r2SCAN run on TiTaNiAl₅ (space group #3) finished: theoretical band gap = 0.00 eV
HSE06 run on Mo₃TaSe₄Te₄ (space group #6) finished: theoretical band gap = 0.00 eV
HSE06 run on Al3Sc2In2N7 (space group I4/mmm), -0.75% biaxial strain in the (001) plane finished: theoretical band gap = 1.63 eV
DD-r2SCANH run on fluorite-type MgF₂ finished: theoretical band gap = 12.40 eV [lab value: MgF2 (P42/mnm): band gap 12.0 eV]
r2SCAN+rVV10 run on VH4 (space group Cccm) finished: theoretical band gap = 0.00 eV
LDA run on PbBiAsSe5 (space group P-1) finished: theoretical band gap = 0.71 eV
LDA run on Ta₂HfSiC₄ (space group #156), cell parameters taken from Ta₂TiSiC₄ finished: theoretical band gap = 0.00 eV
HSE12+SOC run on Au₂CuSn (space group #160) finished: theoretical band gap = 0.00 eV
PBEsol run on Ga₈As₇Sb (space group #121), cell parameters taken from In₈As₇Sb finished: theoretical band gap = 0.00 eV
r2SCAN+D3(BJ) run on C₄N₅S₃ (space group #2), under 2 GPa finished: theoretical band gap = 0.00 eV
HSE06 run on FePdNi₆ (space group #123) finished: theoretical band gap = 0.00 eV
sX-LDA run on K2PdHg2Cl8 (space group C2/m), -1.5% biaxial strain in the (100) plane finished: theoretical band gap = 3.33 eV
PBEsol run on orthorhombic CsPbBr₃, -1% (010) biaxial strain finished: theoretical band gap = 2.65 eV
r2SCAN run on TiAl₂ (space group #141), +2% (001) biaxial strain finished: theoretical band gap = 0.00 eV
LDA (VWN) run on Hf₂RuAl₃ (space group #194) finished: theoretical band gap = 0.00 eV
HSE06+D3(BJ) run on Bi₂Sb₄Se₉ (space group #2) finished: theoretical band gap = 0.49 eV